DFT results

crystal  symmetry  case  method  E$_{ad}$ of F using r²SCAN [eV]
TaSn$_{2}$(001) surface  #70  slab: large  DFT (r2SCAN)  -1.761
Fe$_{5}$Ga$_{2}$Si(114) surface  #139  slab: large  DFT (r2SCAN)  -1.029
BaNi2Ge2  I4/mmm  (001) surface  DFT (r2SCAN)  -2.445
Ti$_{4}$MoC$_{4}$(001) surface  #87  -  DFT (r2SCAN)  -1.759
Zr$_{2}$TiN(0001) surface  #194  slab: large  DFT (r2SCAN)  -3.131
Hf$_{4}$N(100) surface  #221  -  DFT (r2SCAN)  -2.719
MnAl2Ge  Cmcm  (010) surface  DFT (r2SCAN)  -1.758
ZrAgZn(001) surface  #129  slab: large  DFT (r2SCAN)  -0.529
Hf3C2Sb  P63/mmc  (0001) surface  DFT (r2SCAN)  -3.259
Hf2TiN2  C2/m  (010) surface  DFT (r2SCAN)  -2.624
Zr$_{2}$Be$_{3}$Si  #69  -  DFT (r2SCAN)  -2.654
ZrMnGe(101) surface  #62  slab: large  DFT (r2SCAN)  -2.647
ScZr2Si2  P4/mbm  (310) surface  DFT (r2SCAN)  -3.198
Ti$_{3}$VGa$_{2}$N$_{2}$(0001) surface  #156  slab: large  DFT (r2SCAN)  -3.02
HfRuSi  #46  -  DFT (r2SCAN)  -2.095
Al$_{3}$Si(311) surface  #221  slab: large  DFT (r2SCAN)  -1.911